Q: What does r²SCAN+rVV10 give for MgCeRbTe3 in Cmcm?
A: The V/N is 37.3 A^3/atom.

Task: estimate the r²SCAN+U result for Mo2SrBa3O9 in P-3m1.
Answer: V/N 15.3 A^3/atom

Q: What does r2SCAN give for WTa2 in Cmcm?
A: The V/N is 17.2 A^3/atom.

Q: What does r²SCAN+rVV10 give for YCa2SrTe4 in P2/m?
A: The V/N is 32.0 A^3/atom.